Simulation summary

crystal	case	theory	remark	result
elementary step SiH2I2* → SiH2I* + I* on the I-precovered (6.1 per nm²) Si-terminated NiSi2(111) surface	supercell area of 1.15 nm²	r2SCAN+rVV10//rev-vdW-DF2	the same calculation in rev-vdW-DF2 missed its lab check on clean surfaces' barriers	activation barrier from the adsorbed reactant 0.76 eV; reverse activation barrier from the separately adsorbed products 0.87 eV; energy of the transition state relative to the gas-phase reactant 0.12 eV
intact Hf–O bond close to the HfO2/GaN(0001) interface	1.4 Å into the amorphous HfO2 from interface 1, the Ga face, (0001), of GaN against HfO2, total charge 0, reaction: among the atoms of Hf-O + H2, a step that breaks H-H and forms O-H, Hf-H and Hf-H	r²SCAN	one path at one site in one model; not checked against measurements	energy of the initial state relative to the neutral site alone and H2 in the gas 1.18 eV; energy of the final state relative to the neutral site alone and H2 in the gas 1.16 eV
hydroxylated monoclinic HfO2(001), with 7.6 bridging OH per nm², after adding 7.6 HF per nm²	one impact of a neutral 25 eV Ar atom, straight down the normal, aimed 1.80 Å off the H atom sitting 0.1 Å above the top and 0.96 Å off the F atom sitting 0.9 Å below the top, slab at 0 K, at the point of strongest force on the projectile	r2SCAN molecular dynamics	one trajectory, not a mean	force on the projectile 22.0 eV/Å; distance from the projectile to the nearest F atom 1.68 Å; depth of the projectile (below the host's highest atom, negative above it) -0.24 Å
hydroxylated bixbyite In2O3(111), with 3.4 bridging OH per nm²	reaction O-H* + WF6 → O-WF5* + HF (first ligand exchange), 1.78 nm² cell	r2SCAN+rVV10	not checked against measurements	reaction energy (from the separated reactants to the separated products, at the best site found) -1.43 eV